Computed values

At the r2SCAN level, Hf_Ni in NiO (space group R-3m, #166) (1 in 14) (remark: doubtful: the moment doesn't fit the electron count, so bands are partly filled on this k-mesh) shows a total spin magnetic moment of the cell of 1.438 Bohr magnetons and a largest atomic spin magnetic moment of 1.530 Bohr magnetons.